Computed values

| crystal | symmetry | system | functional | remark | weakest principal silicon-29 hyperfine coupling [MHz] | ²⁹Si A-tensor principal component of second-largest magnitude [MHz] | ²⁹Si A-tensor eigenvalue of greatest magnitude [MHz] |
|---|---|---|---|---|---|---|---|
| silicon-I | - | vanadium at an interstitial site, charge +2, spin 3/2, about Td symmetry, nucleus: Si with 4 Si at 2.35 to 2.36 Å, 6.09 Å from the atom with the most spin, mean of 24 alike | HSE06 | the isotropic part lacks core polarization | -0.39 | -0.49 | -0.79 |
| alpha-quartz silica | - | oxygen interstitial next to a carbon dopant on a silicon site, charge +1, spin 1/2, about C1 symmetry, nucleus: Si with 4 O at 1.61 Å, 3.2 Å from the atom with the most spin | HSE06 | the isotropic part lacks core polarization | -0.36 | 0.65 | 0.78 |
| 3C-SiC | F-43m | N on C's site next to a vacancy of Si, 3C polytype, charge 0, spin 3/2, about C3v symmetry, nucleus: Si with 4 C at 1.84 to 1.90 Å, 1.84 Å from the atom with the most spin, mean of 3 alike | HSE06 | a state with opposed spins is lower; not HSE06's ground state; the isotropic part lacks core polarization | 10.8 | 11.0 | 11.4 |
| beta-silicon nitride | - | vacancy on the nitrogen sublattice next to a titanium dopant on a silicon site, charge -3, spin 1, on the N site with 3 Si at a mean 1.74 Å, about Cs symmetry, nucleus: Si with 4 N at 1.66 to 1.76 Å, 3.3 Å from the atom with the most spin | HSE06 | the ground state is unsure; the isotropic part lacks core polarization | -11.8 | -12.0 | -14.5 |
| disilicon dinitride oxide (Si2N2O) | Cmc21, no. 36 | hydrogen at an interstitial site next to a carbon dopant on a nitrogen site, charge -1, spin 1/2, about C1 symmetry, nucleus: Si with 1 O at 1.64 Å, 3 N at 1.74 to 1.84 Å and 1 H at 1.80 Å, 1.8 Å from the atom with the most spin | HSE06 | this charge is never the stable one; the isotropic part lacks core polarization | -53.2 | -53.7 | -93.1 |